Simulation summary

Compound, Symmetry, Functional, Remark, Result
VMnSr2O6, P4/mmm, GGA-PBE, -, average DOS within approximately ±0.2 eV of the Fermi level 0.207 states/eV per atom; spin polarization P close to the Fermi level -26.48 %; largest local magnetic moment (spin contribution) 2.793 Bohr magnetons
In5PAs2Sb2, R3m, GGA-PBE, doubtful, average DOS within approximately ±0.2 eV of the Fermi level 0.041 states/eV per atom
PbBa2P2, Cmc21, GGA-PBEsol, -, calculated density 5.781 g/cc; average nearest-neighbor distance 2.903 Å; a-axis lattice constant 4.327 Å; lattice parameter b 20.41 Å; cell length c 7.073 Å; average distance from the P site to its first coordination shell 2.721 Å
GeBi2Se2Te2, Imm2, r²SCAN, -, cell volume per atom 32 Å3/atom